First-principles data

formula & symmetry & case & theory & result \\
\hline
stannite Cu2HgGeS4 & I-42m & - & r2SCAN & shear modulus 29 GPa; Young's modulus 77 GPa \\
pseudobrookite Ti₂MgO₅ & - & - & HSE06 & lattice thermal conductivity along a at 300 K by the Boltzmann equation in HSE06 10.94 W/(m K); lattice thermal conductivity along b at 300 K by the Boltzmann equation in HSE06 9.15 W/(m K); lattice thermal conductivity along c at 300 K by the Boltzmann equation in HSE06 9.70 W/(m K); free path beyond which half of the heat is carried at 300 K by the Boltzmann equation in HSE06 72.9 nm; mean lattice thermal conductivity with one isotope of each element at 300 K by the Boltzmann equation in HSE06 9.97 W/(m K); share of the heat-carrying phonons' scattering that is by four-phonon collisions at 300 K by the Boltzmann equation in HSE06 7.0 % \\
Cd₄TeS₃ & P4̄3m & - & DD-RSH-CAM with spin-orbit coupling & calculated band gap 1.9 eV \\
MgCu₂SiTe₄ & I4̄2m & - & r2SCAN & lattice thermal conductivity along a at 300 K by the Boltzmann equation in r2SCAN 6.61 W/(m K); lattice thermal conductivity along b at 300 K by the Boltzmann equation in r2SCAN 6.61 W/(m K); lattice thermal conductivity along c at 300 K by the Boltzmann equation in r2SCAN 5.23 W/(m K); free path beyond which half of the heat is carried at 300 K by the Boltzmann equation in r2SCAN 112.4 nm; mean lattice thermal conductivity with one isotope of each element at 300 K by the Boltzmann equation in r2SCAN 6.28 W/(m K); share of the heat-carrying phonons' scattering that is by four-phonon collisions at 300 K by the Boltzmann equation in r2SCAN 17.0 % \\
La₃Te₂S & P3̄m1 & - & PBEsol & density 6.56 g/cm³; energy above competing phases 20 meV/atom; states at Fermi level 0.68 per eV per atom \\
Al₂InAs₃ & P3m1 & - & r2SCANh & electronic permittivity 8.78; lowest optical vibration at Γ 53 cm⁻¹; highest vibration at Γ, with the longitudinal shift 392 cm⁻¹ \\
orthorhombic CuGeO₃ & Pmma & - & r2SCAN+U+rVV10 & energy of formation -1.4 eV per atom \\
Cu2MgSnTe4 & I-42m & (001) surface & r2SCAN & ionization potential 4.9 eV \\